DFT results

formula  symmetry  method  calculated density [g cm⁻³]  formation energy with respect to competing phases [meV per atom]  cohesive energy [eV atom⁻¹]  lab value
beta-silicon carbide  -  r2SCAN  3.22  -294  6.44  density = 3.211 g/cm³ (3C), cohesive energy = 6.37 eV per atom (zincblende)
BeSiO3  Ibam, orthorhombic  r2SCAN  2.69  28  6.38  -